[r²SCAN] ditantalum pentoxide (space group Cmmm), under +4.5% shear between [001] and [100]: energy relative to the unstrained cell = 5.893 meV/atom, shear stress = 3.046 GPa
[HSE] Bi2 Sr2 Zn1 (space group Cmc2_1): calculated band gap = 0.39 eV
[TM] NaYO2 (space group P63/mmc), +1% uniaxial strain along [11-20]: energy relative to the unstrained cell = 0.647 meV/atom, uniaxial stress, positive in tension = 1.763 GPa
[vdW-DF-cx] Sr2ScTaO6 (space group P4/mmm) (remark: doubtful: it includes the strain energy of another functional's geometry): formation energy = -3.51 eV/atom